First-principles data

crystal; space group; method; remark; energy of formation [eV per atom]
CuMn₃; Pm3̄m, No. 221; PET-OMat-S (machine-learned potential); -; 0.12
ZrMo2N; P4/nmm; rSCAN; doubtful: it includes the strain energy of another functional's geometry; -0.96
InCuPt₂; P4/mmm, No. 123; r²SCAN; -; -0.43
Ru₃Ta₅; Cmmm, No. 65; SCAN+rVV10; -; -0.38
ordered SrZn₀.₅Cd₁.₅SnSi; C2, No. 5; r²SCAN; -; -0.29
dirubidium tetrachlorochromate; I4/mmm, No. 139; PET-OMat-S (machine-learned potential); -; -1.72
ordered Ba₀.₂₅Sr₀.₂₅Ca₀.₅NiSi; I4mm, No. 107; PET-OMat-S (machine-learned potential); -; -0.51
Cu₃Ti; P4/mmm, No. 123; PET-OMat-S (machine-learned potential); -; 0.11
ordered Sc₀.₄In₀.₄Al₀.₂N; R3m, No. 160; r2SCAN+D3(BJ)-ATM; -; -1.10
AuCaSrSb; F4̄3m, No. 216; PET-OMAD-S (machine-learned potential); -; -0.90
In₄NSb₂As; Pmm2, No. 25; r²SCAN; -; -0.05
SnWS₂Se₂; R3m, No. 160; LDA; -; -0.42
PtSnZrS₄Se₂; Cm, No. 8; r2SCAN+rVV10; -; -0.89
HfYNO₂; I2₁2₁2₁, No. 24; PBEsol; doubtful: two programs disagree under PBEsol; -2.87
IrRu₅W₂; Amm2, No. 38; PET-OMAD-S (machine-learned potential); -; -0.16
Al₆TeO₁₂; R3̄, No. 148; r²SCAN; -; -2.73
VCu₂LiS₃Se; Cm, No. 8; PBEsol; -; -0.76
Zr2TiS3H3I3; Cm; MACE-MPA-0+D3(BJ) (machine-learned potential); -; -1.13
Mg₃PI₃; Pm, No. 6; LDA; -; -1.06
Ta5ZrCN2; P3m1; PET-OMat-S (machine-learned potential); -; -0.84
Al₂Ga₃N₄As; R3m, No. 160; OFR2; -; -0.76
PtMoTe4; P-6m2; rVV10; -; -0.08
ZnHgSi2O6; R3; PBEsol; -; -1.81
MoNbAs₂; Imm2, No. 44; AM05; -; -0.51